cyclo[CCCHCHCH]* -> CHCHCHCC* on Ni/Si-terminated NiSi(111)
functional: rev-vdW-DF2
remark: the surface itself rearranges
C···C distance in the TS, breaking bond: 2.09 Å
transition-state imaginary-mode wavenumber with immobile slab atoms, sign dropped: 524 1/cm
net charge on the adsorbate at the saddle point (Bader partitioning): -2.59 e
zero-point energy contribution to the forward activation barrier: -0.10 eV